Simulation summary

Sr3Fe2O5 [Immm], +1% (001) biaxial strain by r2SCAN meta-GGA (remark: doubtful) → net magnetization 0.68 μB per atom
Hf2ZrSnO8 [Pmm2] by DFT (PBEsol) → conduction-band effective mass 0.44 m_e